Compound, Symmetry, Case, Theory, Result, measured
Co2 Mg1 Nb1, -, "slab model of the (110) surface, ca. 11 Å thick, outermost magnesium exchanged for silver", HSEsol, calculated E_gap 0.0 eV, -
tetragonal zirconia, "P4/nbm, No. 125", -, r2SCAN, ΔHf -3.7 eV/atom, ZrO2 (phase not stated): formation enthalpy = -1098.2 kJ/mol
triclinic Ba4 S3 Se5 V2, "P1, No. 1", -, PBEsol, electronic density of states near the Fermi level (within about 0.4 eV) 0.419 states/eV per atom; spin polarisation in the vicinity of the Fermi level 90.61 %; largest atomic spin magnetic moment 0.948 μ_B; mixing enthalpy with respect to P21/m Ba2VS4 and P21/m Ba2VSe4 -6.973 meV atom⁻¹, -
hexagonal Mn3 Si1 Ta2, "P63/mmc, No. 194", -, r2SCAN, electronic density of states near the Fermi level (within about 0.4 eV) 0.724 states/eV per atom; spin polarisation in the vicinity of the Fermi level 32.01 %; largest atomic spin magnetic moment 1.615 μ_B, -
tetragonal Cu2 Mn1 S4 Si1, "I-42m, No. 121", -, r2SCAN, hole eff. mass (directional harmonic avg.) 0.589 m_e; G_Hill 31.12 GPa; VRH Young's modulus 83.01 GPa; elastic stiffness coefficient c11 111.9 GPa; elastic stiffness coefficient c12 75.46 GPa; elastic stiffness coefficient c13 67.64 GPa, -
orthorhombic Al3 Hf6 In1 Ti6, "Fmm2, No. 42", -, r2SCAN, electronic density of states near the Fermi level (within about 0.4 eV) 0.875 states/eV per atom; mixing enthalpy with respect to Pmm2 Hf3Ti3Al2 and Pmm2 Hf3Ti3In2 5.180 meV atom⁻¹, -
monoclinic Ba2 Li3 N4 Nb1, "C2/c, No. 15", "(0 0 1) slab, 14.3 Å thick film", HSE06, surface energy σ 0.9 J m⁻², -
hexagonal Bi1 Sb1 Sc2, "P63/mmc, No. 194", -, MACE-MPA-0 (machine-learned potential), G_Hill 35.70 GPa; VRH Young's modulus 90.15 GPa; elastic stiffness coefficient c11 98.20 GPa; elastic stiffness coefficient c12 37.05 GPa; elastic stiffness coefficient c13 50.30 GPa; elastic stiffness coefficient c33 99.22 GPa, -